C5H5NO3S (space group No. 14), at 6 GPa
functional: DD-RSH-CAM
calculated E_gap: 5.40 eV

barium iridium trioxide (BaIrO3) (space group No. 194)
functional: OFR2
electronic density of states near the Fermi level (within about 0.2 eV): 0.478 states/eV per atom

Nb2V3Mo (space group R-3m), -3% biaxial strain in the (0001) plane, other dimensions held
functional: LDA (VWN)
remark: doubtful: the average over energy may be far from the value at the Fermi level itself, and can even change the other way
electronic density of states near the Fermi level (within about 0.2 eV): 0.780 states/eV per atom

KVCl6 (space group No. 216), -2% uniaxial strain along [111]
functional: RS-DDH
calculated direct band gap: 2.743 eV

ordered Mg0.2Zn0.8S0.8Se0.2 (space group No. 44)
functional: DFT-PBEsol
remark: without LO-TO splitting
ω_max(Γ): 396 cm^-1

ZrIr2Au (space group P4/mmm)
functional: DFT-HSE06
calculated E_gap: 0.00 eV

sodium hydroselenide (NaHSe) (space group No. 11)
functional: HISS
calculated E_gap: 4.03 eV

V5MnOs4 (space group P4/mmm), on the lattice of V5MnFe4
functional: PBEsol+DMFT
maximum long-time d-shell magnetic moment in the paramagnetic phase: 0.279 μB
max. instantaneous d moment: 1.882 μB
ratio of the quasiparticle effective mass to the band mass: 1.244

Al4NAs3 (space group Amm2), at 8 GPa
functional: DFT-PBEsol
atomic volume: 17.6 A^3/atom

Li2CaY3S6 (space group No. 12)
functional: DFT-HSE06
calculated E_gap: 0.00 eV

Pd3Ir (space group No. 194)
functional: PET-OMat-S (machine-learned potential)
atomic volume: 15.1 A^3/atom

RbAuH2S2 (space group Pm)
functional: DFT-PBEsol
remark: doubtful
hole conductivity effective mass (directional harmonic mean): 0.287 mₑ

Ir3Au5 (space group No. 123)
functional: DFT-r2SCAN
D_calc: 19.95 g cm⁻³
average distance from each atom to its closest neighbor: 2.799 Å
lattice parameter a: 2.799 Å
c lattice constant: 16.59 Å
average of the 12 shortest interatomic distances from the Au site: 2.857 Å

C10H16N2O2 (space group No. 2), at 1 GPa
functional: r²SCAN+D3(BJ)
largest C–ligand distance in the first coordination shell: 1.398 Å
change in cell volume: -5.859 %

HfMnC (space group No. 189), -2.4% biaxial strain in the (0001) plane
functional: DFT-r2SCAN
lattice parameter a: 5.961 Å
c lattice constant: 3.123 Å
D_calc: 12.72 g cm⁻³
average distance from each atom to its closest neighbor: 2.254 Å
shortest Mn nearest-neighbour distance: 2.122 Å
largest Mn–ligand distance in the first coordination shell: 2.623 Å

Co5AgAl6 (space group No. 65)
functional: DFT-r2SCAN
heat of formation: -0.43 eV atom⁻¹

P4SO6 (space group P21/c), at 3 GPa
functional: PBEsol+D3(BJ)
hole conductivity effective mass (directional harmonic mean): 0.667 mₑ

BaAuSn3 (space group No. 107), -3% biaxial strain in the (001) plane
functional: PBEsol+D3(BJ)
electronic density of states near the Fermi level (within about 0.2 eV): 0.252 states/eV per atom

Gd3S2F4 (space group I4/mmm), -3% uniaxial strain along [001]
functional: DFT-PBEsol
atomic volume: 15.9 A^3/atom

NiMoH6 (space group No. 166)
functional: DFT-HSE06
elastic Debye temperature θ_D: 482.8 K

HfTi2PdNi3P4 (space group No. 6), -1% biaxial strain in the (001) plane
functional: DFT-r2SCAN
largest Pd–ligand distance in the first coordination shell: 3.021 Å
strain component in the direction normal to (001): 0.761 %

Sr2Mo3O8 (space group No. 12), on the lattice of Sr2Ti3O8
functional: DFT (LDA)
remark: doubtful: a control may not isolate what it is meant to, or may not be quite as described
electronic density of states near the Fermi level (within about 0.4 eV): 0.586 states/eV per atom

TiNbMoCu (space group No. 47), +0.5% biaxial strain in the (001) plane
functional: BLYP
electronic density of states near the Fermi level (within about 0.4 eV): 0.887 states/eV per atom

NbFeIrNi (space group No. 47), -4.5% biaxial strain in the (001) plane
functional: PBEsol+DMFT
maximum long-time d-shell magnetic moment in the paramagnetic phase: 0.684 μB
max. instantaneous d moment: 1.854 μB
ratio of the quasiparticle effective mass to the band mass: 1.735

ordered MgS0.25Se0.5Te0.25 (space group No. 5)
functional: DFT-PBEsol
remark: doubtful
hole conductivity effective mass (directional harmonic mean): 1.273 mₑ

CsCd4Bi3 (space group P4/mmm)
functional: DFT-HSE06
calculated E_gap: 0.00 eV

HfH2S2 (space group No. 12), on the lattice of HfH2Se2
functional: DFT (LDA)
remark: doubtful
hole conductivity effective mass (directional harmonic mean): 0.379 mₑ

Cs3Cu2I (space group No. 123)
functional: SCAN
remark: doubtful: it includes the strain energy of another functional's geometry
heat of formation: -0.31 eV atom⁻¹

BaMg2Si2O7 (space group No. 15)
functional: PET-MAD-S 1.6 (machine-learned potential)
lowest q = 0 optical phonon frequency ν_opt (minus sign if imaginary): 58.74 cm^-1

Cr2TiTe2Se2 (space group No. 8), -1.5% uniaxial strain along [100], other dimensions held
functional: DFT-PBEsol
average distance from each atom to its closest neighbor: 2.559 Å
shortest Ti nearest-neighbour distance: 2.546 Å
largest Ti–ligand distance in the first coordination shell: 2.783 Å

ScCrB4 (space group No. 65)
functional: DFT-r2SCAN
atomic volume: 8.9 A^3/atom

scheelite-type yttrium vanadate (space group No. 88), +2.4% biaxial strain in the (100) plane, other dimensions held
functional: DFT-r2SCAN
hole conductivity effective mass (directional harmonic mean): 2.400 mₑ
direction-averaged in-plane stress σ_ip (positive for tension): 7.306 GPa